Calculations on an O atom (in C9H17HfN2O3; bonded to 2 O) of the adsorbed product of the step O-Hf(C5H5)(NMe2)2* + O3 → O-Hf(C5H5)(NMe2)(NMeCH2-OOOH)* (earlier: HfCp(NMe2)3 binds at O-H and loses NMe2 as HNMe2) on α-cristobalite SiO2(101) with 4.9 Q³ silanols/nm² (at a coverage of 0.61/nm²) with r2SCAN ΔSCF on r2SCAN+rVV10 geometries (remark: its lab check passed, but had no case like this; the product may have lower forms; less sure, as electrons probably drifted into a level that the hole pulls down) yield a core-level O 1s binding energy (from the vacuum level of the adsorbate-free surface, calibrated to one measured line) of 540.70 eV, a core-level O 1s binding-energy shift (relative to the substrate's own line) of 2.73 eV and a final-state (screening) part of the O 1s shift (relative to the substrate's own line) of -0.45 eV.

With r2SCAN ΔSCF on r2SCAN+rVV10 geometries, we obtain for an O atom (bonded to C, and to Hf of the surface; one of 2 alike) of intact adsorbed tricarbonyl(1,3-cyclohexadiene)ruthenium on hydroxylated m-HfO2(-111) with terminal and bridging OH coverages of 2.3 and 2.3 nm⁻² (at a coverage of 0.76/nm²) (remark: its lab check passed, but had no case like this) a core-level O 1s binding energy (from the vacuum level of the adsorbate-free surface, calibrated to one measured line) of 539.03 eV, a core-level O 1s binding-energy shift (relative to the substrate's own line) of 3.82 eV, an initial-state part of the O 1s shift (relative to the substrate's own line) of 3.17 eV and a final-state (screening) part of the O 1s shift (relative to the substrate's own line) of 0.65 eV.

With r2SCAN ΔSCF on r2SCAN+rVV10 geometries, we obtain for a surface O atom (bonded to 2 Al, and to Hf of the adsorbate; 1.3 Å below the adsorbate-free surface's top heavy atom) beside the adsorbed product of the step O-H* + HfCl4 → O-HfCl3* + HCl on OH-terminated amorphous Al2O3 (7.2 OH nm⁻²) (at a coverage of 0.90/nm²) (remark: its lab check passed, but had no case like this; one small patch, and a learned potential made the glass; the surface is metastable, as it has a lower form; the product may have lower forms) a core-level O 1s binding energy (from the vacuum level of the adsorbate-free surface, calibrated to one measured line) of 535.55 eV, a core-level O 1s binding-energy shift (relative to the substrate's own line) of -0.48 eV, an initial-state part of the O 1s shift (relative to the substrate's own line) of -0.19 eV and a final-state (screening) part of the O 1s shift (relative to the substrate's own line) of -0.29 eV.

With r2SCAN ΔSCF on r2SCAN+rVV10 geometries, we obtain for a surface O atom (bonded to 3 Ir, and to Sn of the adsorbate; level with the adsorbate-free surface's top heavy atom) beside intact adsorbed Sn(NMe2)4 on 0.25 ML O(fcc)/Ir(111)-(2×2) (at a coverage of 0.98/nm²) (remark: its lab check passed, but had no case like this; partly dissociated, with a bond stretched by over 18%) a core-level O 1s binding energy (from the Fermi level, calibrated to one measured line) of 530.40 eV.